Calculated properties

According to PBEsol+DMFT, a (001) surface slab of Sc2TaNbGe2 (≈15 Å thick, Sc → Zr substitution at the outermost Sc sites) has a calculated band-gap energy of 0.00 eV.